First-principles data

At the DFT-PBEsol level, ordered CoAgSi0.5Ge1.5 in Pm, No. 6 (remark: doubtful: the cell and its end members may not have kept one structure) shows a CoAgSi2–CoAgGe2 mixing energy (Pmc21 endmembers as reference) of -3.812 meV per atom.

According to r2SCAN+rVV10, ordered CoAgSi1.5Ge0.5 in Pm, No. 6 (remark: doubtful: it includes the strain energy of another functional's geometry) has a CoAgSi2–CoAgGe2 mixing energy (Pmc21 endmembers as reference) of -2.553 meV per atom.